When the initial uptake of HfCl4 with no inhibitor on Co(0001), with a full layer of H in fcc hollows versus amorphous SiO2 with 4.1 OH per nm² (precursor at 10 Pa) is calculated with transition-state theory on optB88-vdW//r²SCAN+rVV10 (no better than guessing on published processes) (remark: r2SCAN+rVV10 missed its lab check on sticking probabilities; first steps on ideal surfaces, not a film's selectivity; one patch of a glass that a learned potential made; the limits are for a further step that takes 1 s or no time; the slab has a lower form; this approach missed its lab check on selectivity; uptake on H-covered Co may be too high), the lower limit of log10 of the uptake rate on H-covered Co over that on SiO2 (150 °C) is -23.0, the lower limit of log10 of the uptake rate on H-covered Co over that on SiO2 (250 °C) is -21.8, the lower limit of log10 of the uptake rate on H-covered Co over that on SiO2 (350 °C) is -21.0, the upper limit of log10 of the uptake rate on H-covered Co over that on SiO2 (150 °C) is -11.1, the upper limit of log10 of the uptake rate on H-covered Co over that on SiO2 (250 °C) is -9.9 and the upper limit of log10 of the uptake rate on H-covered Co over that on SiO2 (350 °C) is -9.0.